Compound & Space group & System & Functional & Remark & Result \\
\hline
Cu(100) (clean surface) & - & surface Cu atom (bonded to H and 8 Cu; level with the adsorbate-free surface's top heavy atom; one of 3 alike) beside reacted GeH4 (split into GeH3 (on Cu) and H (on Cu)), surface coverage 0.99 nm⁻² & r2SCAN on r2SCAN+rVV10 geometries & other products may be lower & Bader charge of Cu (ground state) 0.05 e; Bader charge of Cu (with the core hole, counting its charge) 0.52 e \\
amorphous SiOₓ with x = 1.75 (modelled as Si40O70) & - & reaction Si-Si + HBr → Si-Br + H-Si of one molecule with one Si-Si bond, at one 2.3 Å bond picked for a low product, with the attacked Si bonded to 3 O and 1 Si, and the leaving Si to 3 O and 1 Si at angles of 110°, 110° and 111° to the bond & r2SCAN+rVV10 & the glass is a bond-switching model & zero-point correction to the energy of the molecule beside the bond before it reacts (relative to the free gas and the empty glass) 0.07 eV; zero-point correction to the reaction energy (from the free gas and the empty glass) 0.13 eV \\
an extra Ni atom in amorphous MgSiO3 & - & charge +2, Fermi level at mid-gap, mean over cells' lowest sites & r2SCAN+rVV10 on r2SCAN geometries & not checked against measurements; a learned potential made the glass; the glass settled further in some cells & solution energy (against bulk Ni) 1.71 eV; solution energy (against a free Ni atom) -3.14 eV \\
a-Si3N4 surface model with NH2 and NH terminations (areal densities of 4.3 and 4.3 nm⁻², respectively) & - & band of the Hf-Cl stretch of Cl bonded to Hf (mixed with the Hf-N stretch of NH2 bonded to Hf and Si; one mode per cell) at the reacting site after the step N-H* + HfCl4 → N-HfCl3* + HCl, cell area 1.2 nm² & DFT-PBEsol & such values missed their lab check in r2SCAN+rVV10; one small patch, and a learned potential made the glass; the product may have lower forms; less sure, as it couples to atoms that were held & harmonic wavenumber 369 cm-1 \\
gas-phase dissociative electron attachment e⁻ + Nb(vinyl)F4 → Nb(vinyl)F3⁻ + F & - & - & CCSD(T)//ωB97X-D3(BJ) & not checked against measurements; a ground state's spin is unsure & thermochemical threshold energy at 0 K 4.18 eV \\
SiO2(101) (α-cristobalite, 4.9 Cl/nm²) & - & etch step (*O)SiCl3 + HCl(g) → *OH + SiCl4(g) (HCl breaking the last Si-O back bond; once the site has reacted with 2 HCl), 1.63 nm² surface cell & r2SCAN+rVV10 & charges from the smooth valence density & Bader charge of the reacting Si atom at the transition state 2.92 e; Bader charge of the reacting O atom at the transition state -1.57 e; Bader charge of the reacting Cl atom at the transition state -0.74 e; Bader charge of the reacting H atom at the transition state 0.69 e \\
[As(C2H4NO2)2(OH)]⁰(aq) & - & seesaw, singlet, ligand bound by 2 amine N and 1 carboxyl O; ligand, in any protonation state: glycinate & ωB97M-V/SMD//B3LYP-D4 with no outer waters & - & intrinsic atomic orbital charge on As 1.31 e; mean intrinsic atomic orbital charge per glycinate ligand -0.41 e; intrinsic atomic orbital charge on the hydroxide ligand -0.48 e; intrinsic atomic orbital charge on the most positive H 0.375 e \\
amorphous In-Ga-Zn-O (In:Ga:Zn = 2:3:1) & - & O atom (bonded to 2 In and 1 Ga; 3.09 Å from the defect) at an O vacancy with one H 2.9 Å away (charge -1; as H on metal; the missing O was bonded to 2 In and 2 Ga; the metals nearest to the vacant site are Zn at 0.9 Å, In at 2.2 Å, In at 2.4 Å, Ga at 2.6 Å and Zn at 3.4 Å) & DFT-r2SCAN & not checked against measurements; a learned potential made the glass; metals trap two of the electrons, and in HSE06 such forms are almost never as stable as charge +1; without the cell's charged background, about 0.2 eV higher per unit of positive charge; with the core hole its sign may differ & initial-state O 1s binding-energy shift (relative to its element's mean in the defect-free film) -0.40 eV; initial-state O 1s binding-energy shift (relative to the same atom without the defect) -0.23 eV \\
hydroxylated (010) surface of β-Ga2O3 with terminal and bridging OH densities of 5.8 and 5.8 nm⁻², respectively & - & reaction O-Sn(NMe2)3* + H2O → O-Sn(NMe2)2(OH)* + HNMe2 (co-reactant's ligand exchange; following O-H* + Sn(NMe2)4 → O-Sn(NMe2)3* + HNMe2; the grafted Sn is bonded to one O and one OH of the surface), 1.37 nm² surface cell & r2SCAN+rVV10 & the reference surface relaxed to a lower form; the saddle may be that of another motion & Sn-N distance at the transition state (a bond that the reaction breaks) 2.06 Å; lower bound on the transition state's imaginary frequency 231 cm-1 \\
reaction SiH3Cl* → SiH2Cl* + H* on Si-terminated IrSi(011) (axes b < a < c) precovered with 2.5 CH2CHCH2 per nm² & - & surface cell area 1.57 nm² & harmonic transition-state theory on optB88-vdW//rev-vdW-DF2 & the same calculation in rev-vdW-DF2 missed its lab check on clean surfaces' barriers; the layer rearranges into a higher form than its reference, and a lower one may exist; DFT didn't follow the whole path & log10 of the forward rate constant in s⁻¹ (200 °C) 6.7; log10 of the forward rate constant in s⁻¹ (300 °C) 7.5; log10 of the forward rate constant in s⁻¹ (400 °C) 8.0; log10 of the backward rate constant in s⁻¹ (300 °C, per site at unit coverages) -7.3; log10 of the reaction probability per collision from the gas (300 °C, if the layer doesn't block it) -4.5 \\
hafnium oxide (HfO2) & No. 29 & substitutional carbon impurity at the oxygen site next to a substitutional carbon impurity at the oxygen site, charge +1, at a 4-fold site of O, C1 symmetry, local vibrational mode: the only one, mainly a stretch of C-C & DFT-r2SCAN & its lab check passed, but had no case like this & isotope shift of the harmonic wavenumber (¹³C in place of ¹²C at both of the defect's C) -62.2 cm-1 \\
w-aluminum nitride & - & substitutional silicon impurity at the aluminum site next to an aluminum vacancy defect, charge 0, spin 1, about C1 symmetry, nucleus: Al with 4 N at 1.87 to 1.89 Å, 3.79 Å from the atom with the most spin, mean of 2 alike & DFT-HSE06 & the isotropic part lacks core polarization & isotropic ²⁷Al hyperfine coupling a -14.0 MHz; axial ²⁷Al hyperfine coupling b (A∥ = a + 2b) 0.55 MHz \\
(100) LiF surface & - & ligand transfer F* + CH3COCl → Cl* + CH3COF, which hands Cl to a top Li atom (originally bonded to 5 F), 1.18 nm² surface cell & transition-state theory on RPBE//r2SCAN+rVV10 & r2SCAN+rVV10 missed its lab check on barriers; a lower path may exist; the saddle may be that of another motion & log10 of the rate of crossing the barrier in s⁻¹ (from the gas at 1 Torr, per free site, 150 °C) -15.5; log10 of the rate of crossing the barrier in s⁻¹ (from the gas at 1 Torr, per free site, 250 °C) -12.3; log10 of the rate of crossing the barrier in s⁻¹ (from the gas at 1 Torr, per free site, 350 °C) -10.2 \\
amorphous In-Ga-Zn-O (In:Ga:Zn = 2:1:3) & - & O atom (bonded to 3 In and 1 Zn at 2.02 to 2.23 Å), sample 7, generated by quenching, no defect introduced & HSE06 on r2SCAN geometries & such values missed their lab check; a learned potential made the glass & quadrupole coupling C_Q of ¹⁷O 2.24 MHz \\
adsorbed AlH(CH3) on iPr-amd-precovered (1.2 nm⁻²) Al/Ni-terminated NiAl(110) & - & 1.64 nm² cell, iPr-amd: N,N'-diisopropylacetamidinate & optB88-vdW//rev-vdW-DF2 & the same calculation in rev-vdW-DF2 missed its lab check on clean surfaces; the clean surface's cell may differ in width & change in adsorption energy from the clean surface (positive if weaker) -0.14 eV \\
Ru & P63/mmc & ordered alloy with Li on 1 of 16 Ru sites, neutral Ru15Li cell of symmetry P-6m2, in tension along [0001], other stresses relaxed & DFT-PBEsol & - & true tensile stress (at 15% tensile strain) 33.8 GPa; true tensile stress (at 17.5% tensile strain) 33.4 GPa; true tensile stress (at 20% tensile strain) 32.2 GPa \\
3C-silicon carbide & No. 216 & substitutional aluminum impurity at the silicon site next to carbon on the silicon site, 3C polytype, charge 0, spin 1/2, about Cs symmetry, nucleus: Si with 4 C at 1.86 to 1.94 Å, 1.94 Å from the atom with the most spin, mean of 2 alike & DFT-HSE06 & - & net spin on the atom (in its Voronoi cell) 0.005 electrons; net s spin on the atom (in its PAW sphere) -0.003 electrons; net p spin on the atom (in its PAW sphere) -0.003 electrons; net d spin on the atom (in its PAW sphere) 0.008 electrons \\
gas-phase protolysis MgCp2 + HCOOH → Mg(HCOO)Cp + CpH & - & - & ωB97M-V//ωB97X-D3(BJ) & this method missed its lab check on activation energies & activation enthalpy at 298 K (from separated reactants, singlet path) -18.4 kJ/mol \\
zinc blende indium arsenide & - & substitutional bromine impurity at the arsenic site, q = +2, without phonon-carrier scattering & r2SCAN + T-matrix and Boltzmann transport & this method missed its lab check on dopants that give free carriers; the defect's scattering is probably a little low; the host's gap nearly or wholly closes in this functional & threshold defect concentration (lowering the lattice thermal conductivity at 300 K by 10%) 7.2e+18 cm⁻³; threshold defect concentration (lowering the lattice thermal conductivity at 300 K by 50%) 1.2e+20 cm⁻³ \\
amorphous InGaO_x (In/Ga = 3/1) & - & O atom (bonded to 4 In; 3.50 Å from the defect) at an O vacancy holding two H (charge +2; as one H on metal and a hydroxyl; the missing O was bonded to 2 In and 2 Ga; nearest metals Ga at 1.8 Å, In at 2.4 Å, Ga at 2.4 Å, In at 2.4 Å and Ga at 3.4 Å) & DFT-r2SCAN & not checked against measurements; a learned potential made the glass; without the cell's charged background, about 0.2 eV higher per unit of positive charge; with the core hole its sign may differ & initial-state O 1s binding-energy shift (relative to its element's mean in the defect-free film) 0.26 eV; initial-state O 1s binding-energy shift (relative to the same atom without the defect) 0.12 eV \\
tin adatom on tantalum (100) & - & - & transition-state theory on PBEsol with r2SCAN+rVV10's prefactor & the same calculation in r2SCAN+rVV10 missed its lab check on barriers; the prefactor is assumed, and may be tenfold off & rate per path of exchange with a surface atom (25 °C) 1e-23 s⁻¹; rate per path of exchange with a surface atom (100 °C) 1.4e-16 s⁻¹; rate per path of exchange with a surface atom (250 °C) 2e-08 s⁻¹; rate per path of exchange with a surface atom (400 °C) 0.00066 s⁻¹ \\
HZO (HfZrO4) & No. 65 & substitutional potassium impurity at the zirconium site & DD-RSH-CAM & - & distance from the K atom to its nearest neighbour, O (charge -3) 2.35 Å; displacement of the K atom from the lattice site (charge -3) 0.01 Å \\
the gas-phase protolysis Ir(acac)(CO)2 + CH3SH → Ir(CH3S)(CO)2 + Hacac & - & Hacac: acetylacetone (enol), acac: acetylacetonate & ωB97X-D3(BJ) & - & Ir-O distance (reacting bond in the first reactant) 2.04 Å; Ir-O Mayer bond order (reacting bond in the first reactant) 0.94; Hirshfeld charge on the Ir in the first reactant 0.09 e; H-S distance (reacting bond in the second reactant) 1.34 Å; H-S Mayer bond order (reacting bond in the second reactant) 0.98 \\
reaction Fe(CO)3(OH2)(g) → Fe(CO)2(OH2)(g) + CO(g) & - & - & CCSD(T)//ωB97X-D3(BJ) & not checked against measurements; some of this molecule's thresholds have a large triples correction; spin-contaminated & bond dissociation energy at 0 K 1.62 eV \\
substitutional Sb on the Si site at the Si-terminated CoSi2(111)/Ta-terminated WC-type TaN(0001) coincidence interface & - & one solute atom per 0.86 nm², with TaN strained -2.2% and -2.2% to fit a 7:12 surface-cell match at 10.9° rotation & DFT-r2SCAN & not checked against measurements; an idealized interface, with no sites tried inside the TaN; the conductor would break within itself first & free-surface segregation energy from a substitutional site in bulk CoSi2 (negative if bound) (solute on the CoSi2 fracture surface) -2.36 eV \\
Ir(111) (clean surface) & - & surface Ir atom (bonded to 9 Ir, and to 2 C of the adsorbate; 0.3 Å above the adsorbate-free surface's top heavy atom; one of 2 alike) beside the adsorbed product of the step C5H5* → C5H4* + H* (earlier: Cp is adsorbed alone), surface coverage 0.98 nm⁻² & r2SCAN on r2SCAN+rVV10 geometries & the product may have lower forms & Bader charge of Ir (ground state) 0.02 e; Bader charge of Ir (with the core hole, counting its charge) -0.12 e; range of the initial-state Ir 4f7/2 shifts over the like atoms (highest less lowest) 0.22 eV \\
SiO2 on the polar faces of 4H-SiC & - & Si atom (bonded to 3 C at 1.80 to 1.81 Å; 2.4 Å from the defect's centre; 3.6 Å into the 4H-SiC from the interface at the Si face (0001) of 4H-SiC) at a C vacancy (charge +2; 1.3 Å into the 4H-SiC from the interface at the Si face (0001) of 4H-SiC) in a stack & HSE06 ΔSCF & atoms' shifts narrowly missed their lab check; one small model of the interface; atoms move off their sites; the frozen core made Si's shifts 12% too large in test molecules & core-level Si 2p binding-energy shift (relative to the mean line inside the 4H-SiC without the defect) 1.83 eV \\
hydroxylated α-Al2O3(0001), with 5.1 terminal OH and 5.1 bridging OH per nm² & - & F atom (bonded to Al of the surface; accepting an H bond from O) of reacted HF (split into F (on Al) and H2O (with OH from the slab, with no bond to the surface)), coverage 0.73 per nm² & PBEsol ΔSCF on r2SCAN+rVV10 geometries & not checked against measurements; other products may be lower & core-level F 1s binding-energy shift (relative to F bonded to H in gaseous HF) -3.34 eV \\
dimerized Ge(100) (2×1) with a monolayer of H, one on each dimer atom & - & surface Ge atom (bonded to 3 Ge, and to F of the adsorbate; 0.1 Å below the adsorbate-free surface's top heavy atom) beside reacted F2 (split into HF (with H from the slab, with no bond to the surface) and F (on Ge)), surface coverage 0.78 nm⁻² & HSE06 ΔSCF on r2SCAN+rVV10 geometries & a 3p hole stands in for the 3d one; other products may be lower & core-level Ge 3d5/2 binding energy (from the vacuum level of the adsorbate-free surface, calibrated to one measured line) 34.54 eV; core-level Ge 3d5/2 binding-energy shift (relative to the substrate's own line) 0.84 eV \\
amorphous GeSe2 & - & one H2 molecule, at one cell's lowest site, centred 3.45 Å from the nearest atom of the undisturbed glass, closest contact H to Se 3.25 Å & r2SCAN on r2SCAN+rVV10 geometries & not checked against measurements; a learned potential made the glass & solution energy (from the free gas, negative if bound) -0.03 eV \\
cobalt (Co) & No. 225 & under uniaxial tension along [100], all other stress components relaxed & DFT-PBEsol & past the first instability in PBEsol & strain energy (at 30% tensile strain) 457.9 meV/atom; strain energy (at 32.5% tensile strain) 516.1 meV/atom; strain energy (at 35% tensile strain) 574.7 meV/atom; strain energy (at 37.5% tensile strain) 633.3 meV/atom; strain energy (at 40% tensile strain) 691.6 meV/atom; strain energy (at 42.5% tensile strain) 749.4 meV/atom \\
bismuth cluster (n = 3) on a bare RuAl(110) substrate & - & most stable cluster geometry obtained, surface reaction not included & r2SCAN+rVV10 & this method missed its lab check; the program warned about an electronic state; the slab's magnetism may be an artefact & binding energy per atom against isolated adatoms (positive if bound) 0.04 eV; energy to detach one atom as an isolated adatom 0.07 eV; binding energy per atom against free atoms (positive if bound) 3.90 eV \\